DFT results

| compound | space group | theory | net magnetic moment [μB per atom] |
|---|---|---|---|
| ZnCdGe$_2$As$_4$ | I$\bar{4}$, no. 82 | HSE06+D3 | 0.00 |